Computed values

| Formula | Symmetry | Functional | Remark | Result |
|---|---|---|---|---|
| scandium arsenate | P21/c | TASK | - | hole effective mass (harmonic mean over directions) 2.073 mₑ |
| C7 Cl9 N1 | Fdd2 | vdW-DF-cx | doubtful | hole effective mass (harmonic mean over directions) 3.211 mₑ |
| Nb1 Re1 Se4 | Pm | rVV10 | - | hole effective mass (harmonic mean over directions) 1.105 mₑ; shear modulus (VRH average) 29.54 GPa; VRH Young's modulus 73.90 GPa; Hill-averaged Poisson ratio 0.251 |
| C8H4Cr2Se8P2 | Cmce | r2SCAN+rVV10 | - | hole effective mass (harmonic mean over directions) 0.806 mₑ |
| Cu1 H3 K1 | I4/mmm | r2SCAN meta-GGA | - | hole effective mass (harmonic mean over directions) 0.252 mₑ; elastic stiffness constant C11 48.53 GPa; elastic stiffness constant C12 -6.34 GPa; elastic stiffness constant C13 17.43 GPa; elastic stiffness constant C33 40.99 GPa |
| CaPbF6 | R-3 | r2SCAN+D3(BJ) | doubtful | hole effective mass (harmonic mean over directions) 2.573 mₑ |
| I1 K1 Ni1 O6 | P312 | r2SCAN meta-GGA | doubtful | hole effective mass (harmonic mean over directions) 4.308 mₑ |
| Ca1 O6 P1 Ra1 Sc1 | F-43m | MVS | doubtful | hole effective mass (harmonic mean over directions) 1.569 mₑ |